[rev-vdW-DF2] palladium telluride Pd3Te [I-4, #82], (1 1 0) surface plane, slab thickness = 14.4 Å (remark: doubtful: it includes the strain energy of another functional's geometry): specific surface energy = 0.8 J/m2
[r2SCAN] cubic perovskite TlMnCl3 [Pm-3m], Br substituting for Cl, 1 in 18: ΔE_sub = 0.5 eV